Compound & Space group & Theory & Remark & Formation energy [eV per atom] \\
\hline
Ti$_{2}$InB$_{2}$ & Cmmm, orthorhombic & DFT-PBEsol & - & -0.70 \\
ZrPd$_{2}$Cd & Fm$\bar{3}$m, cubic & WC & doubtful: it includes the strain energy of another functional's geometry & -0.61 \\